Q: What does r2SCAN+rVV10 with HSE06 band edges give for a Mo vacancy in tetragonal MoCu₂Se₄ (P4̄2m) (at the chemical potential limit most favorable to the defect)?
A: The defect formation energy ΔH_D,q (q = +1, E_F = E_V) is 1.50 eV, the defect formation energy ΔH_D,q (q = 0, E_F = E_V) is 1.81 eV, the defect formation energy ΔH_D,q (q = -1, E_F = E_V) is 2.75 eV and the defect formation energy ΔH_D,q (q = -2, E_F = E_V) is 4.32 eV.